Simulation summary

When Ag2LuYTe4 in P-3m1, #164 (1 + 1 superlattice) is calculated with PET-OMat-S (machine-learned potential), the ΔH_f is -0.9 eV atom⁻¹.
We ran DFT (LDA) on Co2IrMo in Ama2, #40 (remark: doubtful: it includes the strain energy of another functional's geometry) and found that its ΔH_f is -0.2 eV atom⁻¹.
We ran RPA@r²SCAN on Pt2Ta in Cmcm, #63 and found that its ΔH_f is -0.8 eV atom⁻¹.
When AlLaTeSe in Pm, #6 (1 + 1 superlattice) is calculated with r²SCAN+D3(BJ) (remark: doubtful: it includes the strain energy of another functional's geometry), the ΔH_f is -1.4 eV atom⁻¹.
When MnB2 (manganese diboride) in P6/mmm, #191 is calculated with SevenNet-0 (machine-learned potential) (remark: not the ground state), the ΔH_f is -0.3 eV atom⁻¹. In the lab, it shows a formation enthalpy of -94.14 kJ/mol (298 K).
When TaMo4 in I4/m is calculated with SevenNet-0 (machine-learned potential), the ΔH_f is -0.2 eV atom⁻¹.
When AuAgK2Rb2P2 in C2, #5 (1 + 1 superlattice) is calculated with DFT-PBEsol, the ΔH_f is -0.4 eV atom⁻¹.
When Ti2Pb in Cmcm is calculated with DFT-PBEsol, the ΔH_f is -0.1 eV atom⁻¹.
We ran SG4 on Bi2InAu3 in I4/mmm, #139 (remark: doubtful: it includes the strain energy of another functional's geometry) and found that its ΔH_f is 0.0 eV atom⁻¹.
We ran DFT (r2SCAN) on Sn2Ti4CP in P-6m2, #187 (2 + 2 superlattice) and found that its ΔH_f is -0.8 eV atom⁻¹.
When LaWN2 in P4/mmm is calculated with DFT (r2SCAN), the ΔH_f is -1.2 eV atom⁻¹.
We ran PET-MAD-S 1.6 (machine-learned potential) on RhIrGe2 in Pmc21, #26 (1 + 1 superlattice) and found that its ΔH_f is -0.5 eV atom⁻¹.
When AuRbC2 in P42/mmc, #131 is calculated with DFT-PBEsol, the ΔH_f is 0.3 eV atom⁻¹.
When Y2GaSn2 in Immm is calculated with hybrid DFT (HSE06) (remark: doubtful: it includes the strain energy of another functional's geometry), the ΔH_f is -0.7 eV atom⁻¹.
We ran DFT (LDA) on Ir6WNb in P-6m2, #187 (1 + 1 superlattice) (remark: doubtful: it includes the strain energy of another functional's geometry) and found that its ΔH_f is -0.5 eV atom⁻¹.
We ran DFT (r2SCAN) on ZrHf2N in Cmmm, #65 and found that its ΔH_f is -1.0 eV atom⁻¹.
When WVLa2N4 in P4/mmm, #123 (1 + 1 superlattice) is calculated with PET-OMat-S (machine-learned potential), the ΔH_f is -1.2 eV atom⁻¹.
When Pd4Mn4Co2PtFe in P1, #1 (2 + 2 superlattice) is calculated with MACE-MPA-0 (machine-learned potential) (remark: not the ground state), the ΔH_f is 0.0 eV atom⁻¹.
We ran DFT (r2SCAN) on IrPdTi2SiGe in Pm, #6 (1 + 1 superlattice) and found that its ΔH_f is -0.8 eV atom⁻¹.
When NbTaNaLiSe6 in Amm2, #38 (2 + 2 superlattice) is calculated with PET-OMat-S (machine-learned potential), the ΔH_f is -0.7 eV atom⁻¹.
We ran hybrid DFT (HSE06) on SnGeO4 in Cmmm, #65 and found that its ΔH_f is -1.7 eV atom⁻¹.
We ran DFT (r2SCAN) on GaTi2Sc2Ge in P4/nmm, #129 (2 + 2 superlattice) and found that its ΔH_f is -0.6 eV atom⁻¹.
We ran MACE-MPA-0 (machine-learned potential) on AuAgTi2 in Pmm2, #25 (1 + 1 superlattice) and found that its ΔH_f is -0.1 eV atom⁻¹.
We ran DFT-PBEsol on GaRhMo6 in Pm-3, #200 and found that its ΔH_f is -0.1 eV atom⁻¹.
We ran DFT-PBEsol on InAl2GaP2Sb2 in P1 and found that its ΔH_f is -0.2 eV atom⁻¹.
When Hf2Ge in I4/mcm, #140 is calculated with DFT-PBEsol, the ΔH_f is -0.7 eV atom⁻¹.
We ran vdW-DF-cx on NbHfCS in P-6m2, #187 (remark: doubtful: it includes the strain energy of another functional's geometry) and found that its ΔH_f is -1.3 eV atom⁻¹.
We ran PET-OMat-S (machine-learned potential) on Sn4AuSb in R-3m, #166 and found that its ΔH_f is 0.0 eV atom⁻¹.
When Cr4TiHf in Pmma, #51 (2 + 2 superlattice) is calculated with DFT-PBEsol, the ΔH_f is -0.1 eV atom⁻¹.
When GeInBiSe in P3m1, #156 is calculated with RPA@r²SCAN, the ΔH_f is -0.2 eV atom⁻¹.
We ran hybrid DFT (HSE06) on SnPt5 in Cmmm, #65 (remark: doubtful: it includes the strain energy of another functional's geometry) and found that its ΔH_f is -0.3 eV atom⁻¹.
When InAlK2Sb2 in P2/m, #10 (2 + 2 superlattice) is calculated with TPSS (remark: doubtful: it includes the strain energy of another functional's geometry), the ΔH_f is -0.3 eV atom⁻¹.